{"compound": "K2NiReO6", "space_group": "C2/c", "method": "a learned potential, on a structure that the potential relaxed and DFT didn't", "volume of the MLFF-optimized structure without DFT optimization [Å³/atom]": 18.91, "MLIP formation energy (MLIP-relaxed structure, no DFT relaxation) [eV/atom]": -1.626, "energy relative to competing phases from a machine-learning potential, on a geometry optimized with the potential but not with DFT [meV per atom]": 98}
{"compound": "MgTiN2", "space_group": "P6_3/mmc", "method": "a learned potential, on a structure that the potential relaxed and DFT didn't", "volume of the MLFF-optimized structure without DFT optimization [Å³/atom]": 9.84, "MLIP formation energy (MLIP-relaxed structure, no DFT relaxation) [eV/atom]": -1.341, "energy relative to competing phases from a machine-learning potential, on a geometry optimized with the potential but not with DFT [meV per atom]": 91}
{"compound": "Rb4InCrCl8", "space_group": "Cmmm", "method": "a learned potential, on a structure that the potential relaxed and DFT didn't", "volume of the MLFF-optimized structure without DFT optimization [Å³/atom]": 31.11, "MLIP formation energy (MLIP-relaxed structure, no DFT relaxation) [eV/atom]": -1.818, "energy relative to competing phases from a machine-learning potential, on a geometry optimized with the potential but not with DFT [meV per atom]": 84}
{"compound": "FeAl2Si2", "space_group": "P4bm", "method": "a learned potential, on a structure that the potential relaxed and DFT didn't", "volume of the MLFF-optimized structure without DFT optimization [Å³/atom]": 14.02, "MLIP formation energy (MLIP-relaxed structure, no DFT relaxation) [eV/atom]": 0.037, "energy relative to competing phases from a machine-learning potential, on a geometry optimized with the potential but not with DFT [meV per atom]": 261}